DFT results

Crystal, Space group, Case, Theory, Remark, Result
HfZrO4, Pc, "C on O's site next to interstitial H, on the O site with 1 Hf + 2 Zr neighbours at a mean 2.11 Å, net spin 0 μB at charge +3 and 1 μB at charge +2, in a metastable form at charge +2", DFT (r2SCAN), it has rearranged away from the named sites; one charge is never the lowest (negative U); this method missed its lab check, transition level above valence band (+3/+2) 2.15 eV; transition level below conduction band (+3/+2) 2.32 eV
Si2Cl6 adsorbed at 3.2 N(CH3)2 nm⁻² precoverage on the Si-terminated tetragonal MoSi2(112) surface, -, 1.24 nm² cell, rev-vdW-DF2, -, Cl-Si bond length within the adsorbate 2.05 Å; Si-Si bond length within the adsorbate 2.34 Å